Simulation summary

We ran r2SCAN+rVV10 on KIn3Cl4 (R3m) and found that its volume is 27.4 Å³ per atom.
We ran r²SCAN on B6AsP5 (C2) and found that its volume is 12.0 Å³ per atom.
We ran r2SCAN+rVV10 on AlSe (P63/mmc) and found that its volume is 25.0 Å³ per atom.
When Hf4Pt4InSn3 (P-43m) is calculated with r²SCAN, the volume is 21.4 Å³ per atom.